Simulation summary

ZrTi₂NiSi₄ in Pm, no. 6, W_Zr, 1/4 substitution by r²SCAN+rVV10 (remark: doubtful: the average over energy may be far from the value at the Fermi level itself, and can even change the other way) => density of states within about 0.4 eV of the Fermi level 0.506 states/eV per atom
ordered GaAs₀.₇₅Sb₀.₂₅ in I4̄2m, no. 121, neutral V_Sb, relative to the pure elements, supercell of 40 atoms by MACE-MPA-0 (machine-learned potential) => defect formation energy 2.23 eV
AgZn2AlSe4 in I-42m, Ga substituting for Al, 1 in 5 by HSE06 hybrid DFT => lattice constant a 5.842 Å, lattice constant c 11.25 Å, mean distance from the doped site to its 4 nearest neighbours 2.418 Å, change in volume per atom 0.120 %
NbFeSe₂ in P2₁/c, no. 14, two-dimensional structure, thickness 1 layer by r²SCAN+D3(BJ) => density of states within about 0.2 eV of the Fermi level 0.252 states/eV per atom, spin polarisation near the Fermi level 0.34 %, largest spin moment on one atom 2.581 μB
CdHg₂Zn₂Se₅(100) in Imm2, no. 44, 8.3-Å-thick slab by HSE06 hybrid DFT => electron affinity 4.24 eV
CaMgY₂Au₄ in R3̄m, no. 166, Cd_Ca, 1/4 substitution by r2SCAN meta-GGA => lattice constant a 4.953 Å, lattice constant c 24.22 Å, mean distance from the doped site to its 8 nearest neighbours 3.081 Å, change in volume per atom -1.327 %
Pd₂P in Cmc2₁, no. 36 by rev-vdW-DF2 => density of states within about 0.4 eV of the Fermi level 0.341 states/eV per atom
WAlO₄(001) in P2₁/c, no. 14, 10.0-Å-thick slab by DFT-LDA (remark: doubtful: it includes the strain energy of another functional's geometry) => surface energy 1.84 J/m²
Ni7Au2 in P-31m, Fe substituting for Ni (next to 6 Au and 6 Ni), 1 in 21 by HSE06 hybrid DFT => density of states within about 0.4 eV of the Fermi level 0.276 states/eV per atom, spin polarisation near the Fermi level -39.00 %, net spin moment of the cell 20.96 μB, largest spin moment on one atom 3.533 μB
La₂Mn₅B₄ in Fmmm, no. 69 by r2SCAN meta-GGA => lattice constant a 5.358 Å, lattice constant b 10.15 Å, lattice constant c 11.09 Å, density 6.563 g/cm³, mean distance to the nearest neighbour 2.256 Å, mean distance from Mn to its 4 nearest neighbours 2.133 Å
Ti6Sn2O in P-3m1, (0001) surface, 9.4 Å film by SOGGA => work function 4.30 eV
ZrSe2I2, sheet by DFT (PBEsol) => ionization potential 5.78 eV
Ga₂Sn₂Bi in I4/mmm, no. 139, neutral V_Ga, relative to the pure elements, supercell of 25 atoms by MACE-MPA-0 (machine-learned potential) => defect formation energy 0.44 eV
Pd₃Ni₃Ge₂Si in P31m, no. 157 by optPBE-vdW => density of states within about 0.4 eV of the Fermi level 0.305 states/eV per atom
In2GaP3 in Cm, Si substituting for P (site 1 of 6), 16.7% Si by DFT (PBEsol) => theoretical widest gap near the Fermi level 0.370 eV, theoretical gap between filled and empty levels 0.000 eV
MgScAu₄Al₂ in R3̄m, no. 166, neutral Al_Au (next to 4 Al, 6 Au, 3 Mg and 1 Sc), 32 atoms per supercell by HISS => density of states within about 0.4 eV of the Fermi level 0.285 states/eV per atom
Ta₂Se in P4/nmm, no. 129, Ge_Ta (13-fold site), 25% Ge doping by rVV10 => density of states within about 0.4 eV of the Fermi level 0.544 states/eV per atom
Sc₂ZrN₂ in R3̄m, no. 166, Hf_Sc, 1/14 substitution by r2SCAN meta-GGA => lattice constant a 3.238 Å, lattice constant c 23.84 Å, mean distance from the doped site to its 3 nearest neighbours 2.190 Å, change in volume per atom -0.242 %
Zr₆PdBi₂ in P31m, no. 157, neutral V_Zr (14-fold site), 27 atoms per supercell by r2SCAN meta-GGA => density of states within about 0.4 eV of the Fermi level 0.807 states/eV per atom
ordered Zr₀.₅Ti₀.₅Pd₇ in P4/mmm, no. 123 by HSEsol => density of states within about 0.4 eV of the Fermi level 0.592 states/eV per atom
SrRhCoSi₂ in I4̄m2, no. 119 by HSE06 hybrid DFT => theoretical band gap 0.00 eV
Sc₆InGa₅ in Immm, no. 71 by r2SCAN meta-GGA => density of states within about 0.4 eV of the Fermi level 0.551 states/eV per atom
LaAl in Cmcm, no. 63, Cd_Al (4-fold site), 25% Cd doping by r2SCAN meta-GGA => density of states within about 0.4 eV of the Fermi level 0.641 states/eV per atom
NiAu(110) in P4/nmm, no. 129, 8.0-Å-thick slab by HSE06 hybrid DFT (remark: doubtful: the cells may be in different spin or electronic states, so their differences needn't come from the stated change) => net moment 0.47 μB per atom
Mg₂Au₃Ag₄ in C2/m, no. 12, neutral Mgᵢ, 36 atoms per supercell by DFT (PBEsol) => density of states within about 0.4 eV of the Fermi level 0.265 states/eV per atom
Nb₆FeSn in Pm3̄, no. 200, Zn_Fe, 1/4 substitution by r2SCAN meta-GGA (remark: doubtful) => substitution energy -2.23 eV
CaRuGa₂(112̄0) in R3̄m, no. 166, 8.4-Å-thick slab by DFT (PBEsol) => work function 4.29 eV
AuAgSb in F4̄3m, no. 216, neutral V_Sb, relative to the pure elements, supercell of 24 atoms by r2SCAN meta-GGA => defect formation energy 1.58 eV
CuAsF₅ in C2/c, no. 15, two-dimensional structure, 2-layer slab by r²SCAN+D3(BJ) (remark: not the ground state) => ionization potential 8.34 eV
Ca₃ZnAl₃Ge₂(101̄0) in P6̄2m, no. 189, 12.1-Å-thick slab by optB88-vdW => work function 2.89 eV
Cd₄Zn₂S₃Te₃ in Cm, no. 8 by HSE06 hybrid DFT => volume 28.0 Å³ per atom
Pt2Sn5, (10-11) film, about 8 Å thick, with Ga for the outermost Sn by HSE06 hybrid DFT => density of states within about 0.2 eV of the Fermi level 0.417 states/eV per atom